1. a-InGaZnO₄ at a low density of 4.75 g/cm³, In atom (bonded to 5 O; 2.83 Å from the defect) at interstitial H (charge +1; as a hydroxyl; nearest metals Ga at 2.5 Å, In at 2.8 Å, In at 2.9 Å, In at 3.0 Å and In at 3.0 Å): r²SCAN (remark: not checked against measurements; a learned potential made the glass; includes a lasting rearrangement of the glass; without the cell's charged background, about 0.2 eV higher per unit of positive charge; with the core hole its sign may differ) initial-state indium 1s core-electron binding energy minus its mean value in the film without defects 0.17 eV, defect-induced initial-state shift in the In 1s binding energy of the same atom 0.24 eV